silver niobium oxide (Ag3NbO4) in I-42m, No. 121
functional: PBEsol
remark: doubtful: the gap is so narrow that the bands may be inverted
CBM effective mass: 0.52 m₀

V4Se7S in P3m1, spins alternating (0001) planes
functional: HSE06+D3(BJ)
remark: doubtful: the run may have ended in a false, metastable or unconverged electronic or spin state
density of states within about 0.4 eV of the Fermi energy: 0.243 states/eV per atom
near-EF spin polarization: 5.73 %